First-principles data

Q: What does r²SCAN give for tetragonal Pt$_4$Co$_4$Al (I4/mmm, tetragonal)?
A: The enthalpy of formation is -0.3 eV atom⁻¹.

Q: What does r²SCAN give for orthorhombic ZnSnP$_{14}$ (Pnma, orthorhombic) (+3% uniaxial strain along [010])?
A: The E$_{strain}$ is 9.571 meV/atom and the uniaxial tensile stress (negative in compression) is 4.729 GPa.

Task: estimate the r²SCAN result for rhombohedral Cd$_6$PbS$_3$Te$_4$ (R3m, rhombohedral).
Answer: enthalpy of formation -0.6 eV atom⁻¹

Q: What does PET-MAD-S 1.6 (machine-learned potential) give for tetragonal TaZr$_4$W$_5$ (P4/mmm, tetragonal)?
A: The lowest zone-center optical phonon frequency (negative if imaginary) is 31.04 cm⁻¹.

Task: estimate the GFN1-xTB (tight binding) result for hexagonal TiMo$_2$TaS$_8$ (P$\bar{6}$m2, hexagonal) (remark: doubtful: it relaxed to a cell whose proportions differ from the given one's by over 8%; without LO-TO splitting).
Answer: highest Γ-point phonon frequency 402 cm⁻¹

Q: What does HSE06@PBE give for K2GeF6 (P-3m1) (-1.2% biaxial strain in the (0001) plane)?
A: The theoretical min. direct gap is 8.542 eV.

Task: estimate the rVV10 result for molybdenum vanadium rhenium sulfide (Mo2VReS8) (Imm2).
Answer: enthalpy of formation -0.9 eV atom⁻¹

Task: estimate the r²SCAN result for ZrNb3CrN5 (Imm2).
Answer: DOS within ~0.2 eV of E$_F$ 0.469 states/eV per atom, spin polarization near E$_F$ 12.50 % and largest local spin magnetic moment μ$_{spin}$ 2.859 μ_B